{"compound": "Sr2PdO3", "space_group": "Immm, orthorhombic", "method": "r²SCAN", "density ρ [g/cc]": 6.05, "atomisation energy per atom [eV atom⁻¹]": 4.98, "experiment": "density 6.06 g/cm³ (X-ray density, X-ray powder diffraction)"}
{"compound": "Cs2NiCoO4", "space_group": "I-4, tetragonal", "method": "r²SCAN+U", "maximum local moment m_max [μ_B]": 2.70, "μ_0M_s [T]": 0.08, "FM stabilisation energy against the most favourable competing order [meV per magnetic atom]": -309}